Simulation summary

Mg₅Tl₂ [Ibam, orthorhombic], DFT-r2SCAN optimised structure, c0 < a0 < b0; LAK + Boltzmann transport with a constant mean free path (remark: not checked against measurements); transverse orbital magnetoresistance Δρ/ρ (averaged over three axes, with field times mean free path at 100 T nm): 5.0 %; transverse orbital magnetoresistance Δρ/ρ (averaged over three axes, with field times mean free path at 1000 T nm): 81 %; longitudinal orbital magnetoresistance Δρ/ρ (averaged over three axes, with field times mean free path at 100 T nm): 2.7 %; longitudinal orbital magnetoresistance Δρ/ρ (averaged over three axes, with field times mean free path at 1000 T nm): 31 %
Y₃NiAl₃Ge₂ [P6̄2m, hexagonal], r2SCAN-optimized geometry; PBEsol + Boltzmann transport with a constant mean free path (remark: not checked against measurements); transverse orbital magnetoresistance Δρ/ρ (averaged over three axes, with field times mean free path at 100 T nm): 2.2 %; transverse orbital magnetoresistance Δρ/ρ (averaged over three axes, with field times mean free path at 1000 T nm): 51 %; longitudinal orbital magnetoresistance Δρ/ρ (averaged over three axes, with field times mean free path at 100 T nm): 1.0 %; longitudinal orbital magnetoresistance Δρ/ρ (averaged over three axes, with field times mean free path at 1000 T nm): 15 %
L12 ScPd3 [Pm-3m], r2SCAN structure; r²SCAN + Boltzmann transport with a constant mean free path (remark: not checked against measurements); transverse orbital magnetoresistance Δρ/ρ (averaged over three axes, with field times mean free path at 100 T nm): 0.96 %; transverse orbital magnetoresistance Δρ/ρ (averaged over three axes, with field times mean free path at 1000 T nm): 27 %; longitudinal orbital magnetoresistance Δρ/ρ (averaged over three axes, with field times mean free path at 100 T nm): 0.39 %; longitudinal orbital magnetoresistance Δρ/ρ (averaged over three axes, with field times mean free path at 1000 T nm): 9.8 %
CaHgSn [P63mc], r2SCAN structure; LAK + Boltzmann transport with a constant mean free path (remark: not checked against measurements); transverse orbital magnetoresistance Δρ/ρ (averaged over three axes, with field times mean free path at 100 T nm): 5.3 %; transverse orbital magnetoresistance Δρ/ρ (averaged over three axes, with field times mean free path at 1000 T nm): 170 %; longitudinal orbital magnetoresistance Δρ/ρ (averaged over three axes, with field times mean free path at 100 T nm): 1.8 %; longitudinal orbital magnetoresistance Δρ/ρ (averaged over three axes, with field times mean free path at 1000 T nm): 16 %